First-principles data

formula; symmetry; case; experimental value; functional; remark; VBM depth below vacuum [eV]
InCsBr2(001) surface; C2/c, #15; d_slab = 16.7 Å; -; HSE06; -; 4.79
InBiO3(11-20) surface; R3c, #161; d_slab = 11.7 Å; -; vdW-DF3-opt1; -; 6.33
ZrF4; -; neutral F vacancy in a sheet, 40-atom cell; -; r2SCAN; -; 3.82
ordered Sc0.5Al0.5N(100) surface; P4/nmm, #129; d_slab = 12.3 Å; -; r2SCAN+rVV10; -; 4.05
ordered Cd0.25Zn0.75Se0.75Te0.25(11-20) surface; P3m1, #156; d_slab = 10.3 Å; -; r2SCAN; -; 5.51
Al2Ga2NP3(11-20) surface; R3m, #160; d_slab = 7.3 Å; -; r2SCAN+D3(BJ); -; 5.73
TlCs2As(010) surface; P21/m, #11; d_slab = 5.0 Å; -; TASK; -; 0.94
VGdO3(100) surface; Pnma, #62; d_slab = 8.4 Å; -; HSE06; not the ground state; 4.43
ordered GaTe0.375Se0.625; -; arsenic substituting for selenium (AsSe) (site 1 of 5) in a sheet, x_As = 10%; -; r2SCAN; doubtful; 5.69
CdTl2GeSe4(001) surface; I-42m, #121; d_slab = 6.7 Å; -; PBEsol; -; 5.33
SnZrO4(001) surface; C2/c, #15; d_slab = 5.7 Å; -; r2SCAN+rVV10; -; 5.82
ZrLu2O5; -; (001)-oriented film, film thickness ~11 Å, plane indexed on the ordered lattice, La replacing the outermost Lu atoms; -; vdW-DF2; -; 3.27
Cs2Se(010) surface; Fdd2, #43; d_slab = 9.6 Å; -; r2SCAN; -; 2.67
ordered In2SSe1.5Te0.5; -; nanosheet; -; HSE06; doubtful; 6.24
plattnerite (PbO2); -; (110) face, d_slab = 14.1 Å; -; HSEsol; -; 8.49
AgZnGaTe3; Cm; (010) surface, 8.7 Å film; -; mTASK; -; 5.23
ZnBeMgTe3(11-20) surface; P3m1, #156; d_slab = 8.5 Å; -; MS0; -; 5.67
TlRbI2(11-20) surface; R3m, #160; d_slab = 9.8 Å; -; TASK; -; 5.44
HgGa2Se2; C2/m; (010) surface, 7.5 Å film; -; PBEsol; -; 4.72
Zn2MgSe3(100) surface; I-4m2, #119; d_slab = 10.1 Å; -; r2SCAN+D3(BJ); -; 6.08
BeZnSn2As4; I-42m; (100) surface, 11.5 Å film; -; r2SCAN; -; 4.52
CaK2Br4(100) surface; C2/m, #12; d_slab = 12.2 Å; -; r2SCAN; -; 6.43
Ga2InTe3; -; neutral gallium-on-tellurium antisite defect (GaTe) (site 6 of 6) in a sheet, 36 atoms per supercell; -; HSE06; doubtful; 5.08
chalcopyrite CdSiSb2(110) surface; -; d_slab = 6.7 Å; -; WC; -; 4.71
ordered Hg0.75Zn0.25S; -; (010)-oriented film, film thickness ~8 Å, plane indexed on the ordered lattice, Se replacing the outermost S atoms; -; PBEsol; -; 5.45
β-As2Te3; R-3m, #166; nanosheet, 1 ML; -; PBEsol+D3; -; 4.74
WPtSrO6(11-20) surface; P312, #149; d_slab = 5.2 Å; -; r2SCAN; doubtful: a missing or small moment may come from starting with too little spin, or none; 6.03
NiAs-type BaO(10-10) surface; -; d_slab = 9.7 Å; BaO (Fm-3m): ionisation energy 5 eV (photoemission threshold); PBEsol; -; 1.83
In5NP3As(11-20) surface; R3m, #160; d_slab = 4.1 Å; -; PBEsol; -; 5.42
ordered Ga0.75Al0.25N(11-20) surface; R3m, #160; d_slab = 7.9 Å; -; r2SCAN; -; 5.81
Sn2HfS3Se3; -; neutral tin-on-selenium antisite defect (SnSe) (next to 2 Hf and 1 Sn) in a sheet, 27 atoms per supercell; -; TM; doubtful; 5.32
half-Heusler CdNaAs(110) surface; -; d_slab = 9.2 Å; -; SCAN+rVV10; -; 3.72